- amorphous SiO₂ surface with OH at an areal density of 4.1 nm⁻², surface O atom (bonded to Si, and to Al of the adsorbate; 0.4 Å below the adsorbate-free surface's top heavy atom) beside reacted Al(NMe2)3 (turned into C6H20AlN3 (with H2 from the slab, on O)), adsorbed at an areal density of 0.69/nm²: r²SCAN+rVV10 (remark: one small patch, and a learned potential made the glass; the surface is metastable, as it has a lower form; other products may be lower) bond length O-Si 1.59 Å, bond length O-Al (to the adsorbate) 1.71 Å